theta-Al$_2$O$_3$ (0 0 1) [#12], 11.0 Å film
functional: HSE06@PBE
calculated VBM–CBM gap: 4.52 eV
experiment: bulk Al2O3 (θ, C2/m): band gap 7.4 eV